[DFT-PBEsol] ScFe3 (R-3m): ΔHf = -0.2 eV/atom
[DFT-HSE06] strontium hexafluorogermanate (SrGeF6) (Fm-3m): ΔHf = -3.2 eV/atom